Calculated properties

We ran DFT (r2SCAN) on an O atom (bonded to 1 In, 1 Ga and 1 Zn at 1.83 to 2.11 Å) (the higher in coupling of 2 such) in low-density non-crystalline InGaZnO₄ (mass density 5.53 g/cm³) (defect-free, quenched sample 4) (remark: such values missed their lab check; a learned potential made the glass) and found that its C_Q(¹⁷O) is 5.36 MHz and its asymmetry ηQ of the quadrupole coupling tensor is 0.70.